Crystal  Space group  Method  Shear modulus [GPa]  E [GPa]  Poisson coefficient  Volumetric mass density [g cm⁻³]  B [GPa]  Universal anisotropy index A^U
monoclinic In₅Mn₂Ti₄  P2/m  r2SCAN  55.5  136  0.23  6.99  82.4  0.24